Computed values

Compound	Method	Remark	Result
Ag (111) contact to InGaZnO₄ (112̄0)	r2SCAN+rVV10 with HSE06 band edges	this method failed a lab check: a barrier's change between two metals on one substrate	electron barrier 0.525 eV; hole barrier 2.46 eV
Mo₂N (001)/GaS (0001) junction	r2SCAN+rVV10	this method failed a lab check: work of separation	work of separation 1.11 J/m²
2D heterostructure GeSe/SnS	r2SCAN+rVV10	-	binding energy 22.0 meV/Å²; spacing 3.21 Å; interface dipole 0.0339 eV
Si (111)/hexagonal MoTe₂ (0001) junction	r2SCAN+rVV10	-	shortest distance across 2.80 Å
P63/mmc Ti2AlN(0001) on C2/c SrGa4O7(110)	r2SCAN+rVV10 with HSE06 band edges	this method failed a lab check: a barrier's change between two metals on one substrate	electron barrier 0.111 eV; hole barrier 4.26 eV
AlAs (110)/Ge₂ON₂ (110) heterojunction	r2SCAN+rVV10 with HSE06 band edges	-	valence offset (film less substrate) 2.81 eV; conduction offset (film less substrate) 0.332 eV
YAg (111)/Si (111) junction	r2SCAN+rVV10	this method failed a lab check: work of separation	work of separation 2.75 J/m²
InGaAs₂ (001) [zincblende (100)]/NdN (100) heterojunction	r2SCAN+rVV10 with HSE06 band edges	4f levels left out	valence offset (film less substrate) 0.707 eV; conduction offset (film less substrate) 0.770 eV